First-principles data

According to MACE-MPA-0 (machine-learned potential), MgGeZn2SO3 (space group Pmm2) has a formation energy per atom of -1.41 eV/atom.
According to PET-OMat-S (machine-learned potential), tetragonal ZnAgMg2Ba (space group I4mm) has a formation energy per atom of -0.21 eV/atom.
According to PBEsol, orthorhombic In6Pt2CeLa (space group Amm2) has a formation energy per atom of -0.55 eV/atom.
According to r2SCAN, orthorhombic ordered Mg0.25Cd0.75Te (space group Amm2) has a formation energy per atom of -0.69 eV/atom.
According to PBEsol, monoclinic AgTe2S (space group Cm) has a formation energy per atom of 0.03 eV/atom.
At the r2SCAN level, Ba2SrCaS4 (space group P2/m) shows a formation energy per atom of -2.43 eV/atom.
At the LDA level, cubic ordered Mg0.5Cd0.5In2O4 (space group F-43m) (remark: doubtful: it includes the strain energy of another functional's geometry) shows a formation energy per atom of -1.85 eV/atom.
At the PBEsol level, tetragonal AlGa2In3Sb6 (space group P-4m2) shows a formation energy per atom of -0.08 eV/atom.
At the optB86b-vdW level, trigonal ordered Rb0.5K0.5ZnP (space group P-3m1) shows a formation energy per atom of -0.49 eV/atom.
At the PET-OMat-S+D3(BJ) (machine-learned potential) level, Na2LiTaS4 (space group P-42m) shows a formation energy per atom of -1.14 eV/atom.
At the PBEsol level, tetragonal RhCs2ClBr5 (space group I4mm) shows a formation energy per atom of -1.20 eV/atom.
At the LDA level, rhombohedral Ta2CTe2 (space group R-3m) shows a formation energy per atom of -0.53 eV/atom.
According to PET-OMat-S (machine-learned potential), tetragonal Al2Cu2NiIrAg2 (space group P-4m2) has a formation energy per atom of -0.14 eV/atom.
At the LDA level, Pb3HgSe3Te (space group R3m) (remark: doubtful: it includes the strain energy of another functional's geometry) shows a formation energy per atom of -0.35 eV/atom.
According to HSE06, CuIn4Sb4S (space group R3m) has a formation energy per atom of -0.13 eV/atom.
At the r2SCAN level, orthorhombic Ca3BaSbTe2Cl (space group Immm) shows a formation energy per atom of -1.85 eV/atom.
At the HSE06 level, Cs4BeP2 (space group R-3m) shows a formation energy per atom of -0.40 eV/atom.
According to PBEsol, trigonal ordered Hf1.5Zr0.5Al (space group P-3m1) has a formation energy per atom of -0.30 eV/atom.
At the r2SCAN+D4 level, trigonal Mg4Hg2S3Se3 (space group P3m1) (remark: doubtful: it includes the strain energy of another functional's geometry) shows a formation energy per atom of -1.11 eV/atom.
At the r2SCAN+SOC level, Ta3Ti3N4 (space group P4mm) shows a formation energy per atom of -1.22 eV/atom.
According to r2SCAN+D3(BJ)-ATM+SOC, Fr2Se3 (space group Cmc21) has a formation energy per atom of -0.95 eV/atom.
At the SevenNet-l3i5 (machine-learned potential) level, Sr2CaMgO4 (space group I-4m2) shows a formation energy per atom of -2.64 eV/atom.
At the LAK level, CsRb2K3TeS2Se3 (space group P1) (remark: doubtful: it includes the strain energy of another functional's geometry) shows a formation energy per atom of -1.10 eV/atom.
According to LDA, orthorhombic V3Ta3Se4 (space group Amm2) (remark: doubtful: it includes the strain energy of another functional's geometry) has a formation energy per atom of -0.51 eV/atom.
At the PBEsol level, orthorhombic ordered Ba0.5Ca0.5NbB4 (space group Immm) shows a formation energy per atom of -0.44 eV/atom.
At the r2SCAN level, hexagonal Hf4AsGaN2 (space group P-6m2) shows a formation energy per atom of -1.29 eV/atom.
According to r2SCAN, K4Pt2SeS3 (space group C2) has a formation energy per atom of -1.12 eV/atom.
At the PBEsol level, trigonal Sn5Ge4Pb3 (space group P3m1) shows a formation energy per atom of 0.17 eV/atom.
According to LDA, SrPtF (space group R-3m) (remark: doubtful: it includes the strain energy of another functional's geometry) has a formation energy per atom of -2.30 eV/atom.
At the HSE06 level, orthorhombic W3TaSi8 (space group Pmmm) shows a formation energy per atom of -0.39 eV/atom.
According to r2SCAN, orthorhombic W2ZrSi6 (space group C222) has a formation energy per atom of -0.31 eV/atom.
At the PBEsol level, tetragonal PbGeO4 (space group I-4m2) shows a formation energy per atom of -1.14 eV/atom.